Within vdW-DF3-opt1, Cd2YSnN in P4/mmm is found to have a density of states N(E) averaged over approximately E<sub>F</sub> ± 0.2 eV of 0.259 states/eV per atom.
Within r2SCAN+SOC, Zr2BiSb in R3m is found to have a density of states N(E) averaged over approximately E<sub>F</sub> ± 0.2 eV of 0.291 states/eV per atom and an avg. Fermi velocity v<sub>F</sub> of 2.810 10⁵ m/s.
MoPt2 in Immm (-1% uniaxial strain along [100]) was studied in r2SCAN, where its density of states N(E) averaged over approximately E<sub>F</sub> ± 0.2 eV equals 0.596 states/eV per atom, its avg. Fermi velocity v<sub>F</sub> equals 5.438 10⁵ m/s, its strain energy E<sub>s</sub> equals 1.768 meV per atom and its uniaxial tensile stress (negative in compression) equals -3.965 GPa.
Within AM05, AuAlS<sub>2</sub> (gold aluminum sulfide) in No. 140 (with the lattice vectors of InAlS<sub>2</sub>) is found to have a density of states N(E) averaged over approximately E<sub>F</sub> ± 0.2 eV of 0.183 states/eV per atom.